Calculated properties

Zr2Ta2CoIrSi4 (space group C222, #21) was studied in r²SCAN (remark: doubtful: the cell and its end members may not have kept one structure), where its E_mix (ref. ZrTaCoSi2 and ZrTaIrSi2, both I-4m2) equals 6.549 meV per atom.